1. InNbTa (I4mm, tetragonal), Ga atom occupying an In lattice site, 1 of 9 replaced: HSE DOS near E_F (about ±0.4 eV) 0.573 states/eV per atom
2. SnAg4 (I4/m, tetragonal): r2SCAN+D3(BJ)+SOC calculated band gap E_g 0.00 eV
3. Cs2K2OsO4 (C2/m), (010) surface, 6.4 Å film: HSE VBM depth below vacuum 2.13 eV
4. La2Ru2GeSi (P4mm): LDA DOS near E_F (about ±0.4 eV) 0.700 states/eV per atom
5. IrPt4Pd3 (C2/m), Au substituting for Pd (next to 4 Pd and 8 Pt), 1 in 12: r²SCAN DOS near E_F (about ±0.4 eV) 1.359 states/eV per atom
6. Ru3TiSc2Li2O12 (P1, triclinic): GGA-PBEsol (remark: doubtful: the cell and its end members may not have kept one structure) LiScTi2O6–LiScRu2O6 mixing energy (Pmc21 endmembers as reference) 16.49 meV atom⁻¹
7. AlIn4P4Sb (Cm, monoclinic): GGA-PBEsol (remark: doubtful: it relaxed to a cell whose proportions differ from the given one's by over 8%) bulk modulus B_0 62 GPa
8. Y5CS5 (C2/m, monoclinic), (100)-oriented surface, 5.7 Å thick film: HSE12 calculated band gap E_g 0.00 eV
9. GaAgSr2 (Amm2, orthorhombic), (010)-oriented surface, 6.8 Å thick film: r2SCAN+SOC vacuum work function 3.01 eV
10. In5TiSc4 (P4/mmm, tetragonal), (110)-oriented surface, 8.8 Å thick film: GGA-PBEsol vacuum work function 3.84 eV
11. SnSi9 (Cm): r²SCAN unit-cell edge length a 6.797 Å, unit cell dimension b 19.64 Å, unit-cell edge length c 3.919 Å
12. Ni4LaGe2 (I4/mcm, tetragonal): MACE-MPA-0 (machine-learned potential) atomic volume 15.1 Å³ per atom